Within r²SCAN, Nb6Ru5Pt (#12) is found to have a ⟨ε2^inter⟩ (800–2500 nm) of 47.
Within r²SCAN, CaMg4Sn3 (#123) is found to have a ⟨ε2^inter⟩ (800–2500 nm) of 5.0.
Within r²SCAN, La2RuIr3Sb4 (P-4m2) is found to have a ⟨ε2^inter⟩ (800–2500 nm) of 23.
La2Rh4ZnGe3 (P-4m2) was studied in r²SCAN, where its ⟨ε2^inter⟩ (800–2500 nm) equals 36.
Within r²SCAN, Sr2NiAs3 (#69) is found to have a ⟨ε2^inter⟩ (800–2500 nm) of 13.
Within r²SCAN, Sc4SbTe2Se (#10) is found to have a ⟨ε2^inter⟩ (800–2500 nm) of 15.
PtCu6Zn2 (#12) was studied in r²SCAN, where its ⟨ε2^inter⟩ (800–2500 nm) equals 35.
Y3Al2Sn2 (Immm) was studied in r²SCAN, where its ⟨ε2^inter⟩ (800–2500 nm) equals 16.
Within r²SCAN, Mg2Au5 (#15) is found to have a ⟨ε2^inter⟩ (800–2500 nm) of 55.
TmMgSn (#139) was studied in r²SCAN, where its ⟨ε2^inter⟩ (800–2500 nm) equals 23.
Within r²SCAN, PrIr2Ge2 (P4/nmm) is found to have a ⟨ε2^inter⟩ (800–2500 nm) of 32.
Within r²SCAN, SrAgSn3 (#107) is found to have a ⟨ε2^inter⟩ (800–2500 nm) of 27.
HfTiRh (#123) was studied in r²SCAN, where its ⟨ε2^inter⟩ (800–2500 nm) equals 43.
Nb4SnC2As (P-6m2) was studied in r²SCAN, where its ⟨ε2^inter⟩ (800–2500 nm) equals 39.
Within r²SCAN, Y2Rh2Sb (#71) is found to have a ⟨ε2^inter⟩ (800–2500 nm) of 24.
Within r²SCAN, Pt2Cu9Au (#123) is found to have a ⟨ε2^inter⟩ (800–2500 nm) of 37.
Within r²SCAN, MgNbPd6 (P4/mmm) is found to have a ⟨ε2^inter⟩ (800–2500 nm) of 30.
LaNiSn (#12) was studied in r²SCAN, where its ⟨ε2^inter⟩ (800–2500 nm) equals 29.
La2Ir4Ge3Sb (#115) was studied in r²SCAN, where its ⟨ε2^inter⟩ (800–2500 nm) equals 32.
ZrV2Mn3 (#123) was studied in r²SCAN, where its ⟨ε2^inter⟩ (800–2500 nm) equals 28.
Within r²SCAN, Sc3Ni4As4 (#71) is found to have a ⟨ε2^inter⟩ (800–2500 nm) of 23.
LaNi4As2 (R-3m) was studied in r²SCAN, where its ⟨ε2^inter⟩ (800–2500 nm) equals 32.
Within r²SCAN, Ta3V8Ir (#160) is found to have a ⟨ε2^inter⟩ (800–2500 nm) of 48.
Zr4PS5 (#12) was studied in r²SCAN, where its ⟨ε2^inter⟩ (800–2500 nm) equals 8.4.
Within r²SCAN, Pd3Cu3In2 (#47) is found to have a ⟨ε2^inter⟩ (800–2500 nm) of 40.
Within r²SCAN, CaIr4Ge2 (#136) is found to have a ⟨ε2^inter⟩ (800–2500 nm) of 24.
Within r²SCAN, ZrTi2Co2 (#36) is found to have a ⟨ε2^inter⟩ (800–2500 nm) of 41.
Within r²SCAN, V5Cr4Ir (#123) is found to have a ⟨ε2^inter⟩ (800–2500 nm) of 36.
Within r²SCAN, SrHfZrIr2 (#119) is found to have a ⟨ε2^inter⟩ (800–2500 nm) of 22.
Ti4NSe5 (C2/m) was studied in r²SCAN, where its ⟨ε2^inter⟩ (800–2500 nm) equals 15.
Within r2SCAN+rVV10, TiTaTe4 (P-3m1) is found to have a ⟨ε2^inter⟩ (800–2500 nm) of 20.
Ba2Ni9B6 (#167) was studied in r²SCAN, where its ⟨ε2^inter⟩ (800–2500 nm) equals 27.